{"compound": "PH3(a) → PH2(a) + H(a) on CoSi2(110)-Co/Si", "method": "rev-vdW-DF2", "length of the breaking P-H bond in the transition state [angstrom]": 1.46, "imaginary frequency of the transition state (magnitude, rigid slab) [1/cm]": 514, "net QTAIM charge on the adsorbate in the transition state [e]": -0.01, "ZPVE correction to the forward barrier height [eV]": -0.05}